Formula  Symmetry  Case  Method  Remark  Result
cadmium metal  -  (001) slab, thickness ~11 Å, Ag replacing the outermost Cd atoms  optB86b-vdW  -  average DOS within approximately ±0.2 eV of the Fermi level 0.272 states/eV per atom
nickel monosilicide(001) surface  Pmmn, orthorhombic  film 9.4 angstroms in thickness  LDA  -  average DOS within approximately ±0.2 eV of the Fermi level 0.463 states/eV per atom
AuAg2(0001) surface  P-3m1, trigonal  film 14.5 angstroms in thickness  PBE  -  average DOS within approximately ±0.2 eV of the Fermi level 0.295 states/eV per atom
HfZrN2(010) surface  C2/m, monoclinic  film 4.8 angstroms in thickness  PW91  -  average DOS within approximately ±0.2 eV of the Fermi level 0.663 states/eV per atom
NiAs-type chromium antimonide(10-10) surface  -  film 13.7 angstroms in thickness  PBE  -  average DOS within approximately ±0.2 eV of the Fermi level 0.465 states/eV per atom; spin polarization near the Fermi level 44.01 %; maximum local spin moment 3.516 μ_B
NiPd  -  (110) slab, ~8 Å thick ({100} of the parent cubic lattice), outermost Ni replaced by Co  PBE  -  average DOS within approximately ±0.2 eV of the Fermi level 1.622 states/eV per atom; spin polarization near the Fermi level -79.95 %; maximum local spin moment 2.098 μ_B
1T'-molybdenum ditelluride  -  2D slab, 2 ML  PBE+D3(BJ)  -  average DOS within approximately ±0.2 eV of the Fermi level 0.310 states/eV per atom
thallium metal(11-20) surface  P6_3/mmc, hexagonal  film 10.3 angstroms in thickness  WC  doubtful  average DOS within approximately ±0.2 eV of the Fermi level 0.546 states/eV per atom
TiSi  Cmmm  (010) surface, 14.6 Å film  WC  -  average DOS within approximately ±0.2 eV of the Fermi level 0.689 states/eV per atom
WMoTe4  Pmn2_1, orthorhombic  2D slab, 2 ML  LDA  -  average DOS within approximately ±0.2 eV of the Fermi level 0.239 states/eV per atom
CsCl-type AuMg(110) surface  -  film 9.2 angstroms in thickness  optB86b-vdW  -  average DOS within approximately ±0.2 eV of the Fermi level 0.349 states/eV per atom
Sr2CuO4(001) surface  I4/mmm, tetragonal  film 12.2 angstroms in thickness  r²SCAN  -  average DOS within approximately ±0.2 eV of the Fermi level 0.412 states/eV per atom
Pd2Ni5(100) surface  C2/m, monoclinic  film 4.2 angstroms in thickness  revPBE  -  average DOS within approximately ±0.2 eV of the Fermi level 1.628 states/eV per atom; spin polarization near the Fermi level -76.14 %; maximum local spin moment 0.829 μ_B
TiGeSi  C2/c, monoclinic  -  PBEsol  -  average DOS within approximately ±0.2 eV of the Fermi level 0.370 states/eV per atom
Ti2NbN3  I4/mmm  (001) surface, 6.4 Å film  PBEsol  -  average DOS within approximately ±0.2 eV of the Fermi level 0.340 states/eV per atom
monoclinic cupric fluoride(001) surface  -  film 9.4 angstroms in thickness  RPBE  -  average DOS within approximately ±0.2 eV of the Fermi level 0.805 states/eV per atom
Fe3Co2Pt  P4/mmm  (110) surface, 3.9 Å film  PBE  -  average DOS within approximately ±0.2 eV of the Fermi level 0.924 states/eV per atom; spin polarization near the Fermi level -59.90 %; maximum local spin moment 3.004 μ_B
NiZnGa4(100) surface  C2/m, monoclinic  film 6.7 angstroms in thickness  PBEsol  doubtful: the k-mesh, or the interpolation on it, may be too coarse  average DOS within approximately ±0.2 eV of the Fermi level 0.491 states/eV per atom
hafnium monosilicide  -  (100) slab, thickness ~14 Å, Zr replacing the outermost Hf atoms  r²SCAN  -  average DOS within approximately ±0.2 eV of the Fermi level 0.476 states/eV per atom
rock-salt aluminum arsenide(001) surface  Fm-3m, cubic  film 13.3 angstroms in thickness  PBE  -  average DOS within approximately ±0.2 eV of the Fermi level 0.414 states/eV per atom
titanium aluminide(10-10) surface  P-3m1, trigonal  film 7.7 angstroms in thickness  LDA  -  average DOS within approximately ±0.2 eV of the Fermi level 1.121 states/eV per atom
rock-salt TiC  Fm-3m  (110) surface, 7.7 Å film  PBE  -  average DOS within approximately ±0.2 eV of the Fermi level 0.431 states/eV per atom
Ti2CuAl(110) surface  Pmmm, orthorhombic  film 9.2 angstroms in thickness  LDA  -  average DOS within approximately ±0.2 eV of the Fermi level 1.143 states/eV per atom
TaNbC2(11-20) surface  R-3m, rhombohedral  film 4.7 angstroms in thickness  PBEsol  -  average DOS within approximately ±0.2 eV of the Fermi level 0.617 states/eV per atom
TiIrSi2(010) surface  Pmc2_1, orthorhombic  film 13.9 angstroms in thickness  optB88-vdW  -  average DOS within approximately ±0.2 eV of the Fermi level 0.635 states/eV per atom
AgNiIn  I4mm  (100) surface, 9.4 Å film  RPBE  -  average DOS within approximately ±0.2 eV of the Fermi level 0.626 states/eV per atom
Hf5NbC6(010) surface  C2/m, monoclinic  film 9.8 angstroms in thickness  r²SCAN  -  average DOS within approximately ±0.2 eV of the Fermi level 0.287 states/eV per atom
Ca2N  R-3m  (11-20) surface, 8.9 Å film  WC  -  average DOS within approximately ±0.2 eV of the Fermi level 0.261 states/eV per atom
rhombohedral antimony  R-3m, rhombohedral  -  revPBE+D3(BJ)  doubtful  average DOS within approximately ±0.2 eV of the Fermi level 0.060 states/eV per atom
Ru  -  (0001) film, about 9 Å thick, with Mo for the outermost Ru  r²SCAN  -  average DOS within approximately ±0.2 eV of the Fermi level 0.856 states/eV per atom
titanium(IV) sulfide  P-3m1, trigonal  2D slab, 5 ML  rVV10  -  average DOS within approximately ±0.2 eV of the Fermi level 0.165 states/eV per atom
CaMnFeAs2(100) surface  I-4m2, tetragonal  film 3.8 angstroms in thickness  PBEsol  -  average DOS within approximately ±0.2 eV of the Fermi level 0.768 states/eV per atom; spin polarization near the Fermi level -43.64 %; maximum local spin moment 3.007 μ_B